r2SCAN linear response predicts that CoNi4 [I4/m] (transition: Curie) has a mean-field Curie temperature by linear response of 1529 K, a Curie-Weiss temperature by linear response of 1529 K and a magnon bandwidth by linear response of 218 meV.
r2SCAN linear response predicts that Fe3Co9Si4 [I4/mmm] (transition: Curie) has a mean-field Curie temperature by linear response of 2043 K, a Curie-Weiss temperature by linear response of 1724 K, a magnon bandwidth by linear response of 953 meV and a spin-wave stiffness by linear response of 637 meV Å².